First-principles data

| compound | symmetry | system | theory | formation energy [eV per atom] | experimental value |
|---|---|---|---|---|---|
| Rb2ReBr6 | Fm-3m | - | r2SCAN+rVV10 | -1.22 | - |
| CsCl-type LuMg | - | - | r2SCAN meta-GGA | -0.04 | - |
| MgZr | P-6m2, #187 | - | GGA-PBE | 0.06 | - |
| collapsed tetragonal Ca122 | - | no spin | r2SCAN meta-GGA | -0.39 | - |
| Cr7Mo2N10 | P2/m, #10 | - | r2SCAN meta-GGA | -0.73 | - |
| ScPdP | F-43m, #216 | - | r2SCAN+rVV10 | -1.13 | - |
| BaCdBiAs | I4/mmm | - | r2SCAN meta-GGA | -0.78 | - |
| WCoB2 | Pnma, #62 | - | r2SCAN meta-GGA | -0.27 | - |
| GdCo2Si2 | I4/mmm | - | r2SCAN meta-GGA | -0.73 | - |
| rhodium monoxide | P42/mmc, #131 | - | r2SCAN meta-GGA | -0.67 | RhO (phase not stated): formation enthalpy -21.7 kcal/mol (298 K) |
| cubic dicalcium stannide | - | - | GGA-PBE | -0.62 | - |
| Ca5MgPb3 | P63/mcm, #193 | - | r2SCAN meta-GGA | -0.59 | - |
| Zr5GaSb3 | P63/mcm | - | r2SCAN meta-GGA | -0.87 | - |
| LiMgGaH6 | P2/c | - | r2SCAN meta-GGA | -0.14 | - |
| Zr3N3ICl3 | P-1, #2 | - | r2SCAN+rVV10 | -1.94 | - |
| potassium hexafluoroiodate | Cmcm, #63 | - | GGA-PBE | -1.94 | - |
| Tl5Nb2S4Br9 | Immm, #71 | - | r2SCAN meta-GGA | -0.99 | - |
| BaCuN | P42/mmc | - | r2SCAN meta-GGA | -0.39 | - |
| Ag3CrO4Cl | P4/nmm | - | r2SCAN meta-GGA | -1.05 | - |
| FeThI5Br | P1, #1 | - | r2SCAN+U+rVV10 | -1.07 | - |
| SiIF5 | P1, #1 | - | r2SCAN+D4 | -2.59 | - |
| Na2LaBiS4 | C2, #5 | - | HSE06+D3 | -1.49 | - |
| MgBe4CdAs4 | R3m, #160 | - | HSE06 hybrid DFT | -0.25 | - |
| Ba3Sc4O9 | R-3m | - | r2SCAN meta-GGA | -3.53 | - |